| crystal | space group | case | method | lattice constant a [Å] | lattice constant b [Å] | lattice constant c [Å] | density [g/cm³] | mean distance to the nearest neighbour [Å] | shortest distance from Nb to its first shell of neighbours [Å] |
|---|---|---|---|---|---|---|---|---|---|
| Nb5Ti3N8 | P2/m | uniaxially strained by -3% along [010] | DFT (PBEsol) | 5.339 | 2.955 | 10.28 | 7.514 | 2.124 | 2.168 |